Computed values

r2SCAN meta-GGA predicts that mercury-doped InSb (F-43m) with a dopant concentration of 4.5×10²⁰ atoms/cm³ (3.12% of the indium replaced) (periodic doping, neutral charge state, lattice vectors held at pristine r2SCAN+rVV10 values, SOC off) (remark: the same calculation in HSE06 missed its lab check) has a rise of the absorption edge (undoped host with as many holes in rigid bands) of 0.404 eV, an optical effective mass (undoped host with as many holes in rigid bands) of 0.375 m_e and a unscreened plasma energy (undoped host with as many holes in rigid bands) of 1.29 eV.